DFT-r2SCAN gives tetragonal Hf2ZrO6 (space group P42/nmc) a volume of 11.2 Å^3/atom.